DFT results

compound	space group	theory	result
KLaS$_4$	P4/nbm, No. 125	HSE06 hybrid DFT	calculated direct band gap 2.75 eV; calculated SOC-corrected band gap 2.28 eV
C$_{18}$H$_{18}$O$_5$	C2, No. 5	HSE06 hybrid DFT	calculated direct band gap 4.01 eV; calculated SOC-corrected band gap 3.79 eV
K$_2$C$_2$	I4$_1$/acd, No. 142	HSE06 hybrid DFT	calculated direct band gap 4.54 eV; calculated SOC-corrected band gap 4.52 eV
Cu2ZnSiTe3S	Cm	HSE06 hybrid DFT	calculated direct band gap 1.27 eV; calculated SOC-corrected band gap 1.01 eV; calculated direct band gap with SOC 1.16 eV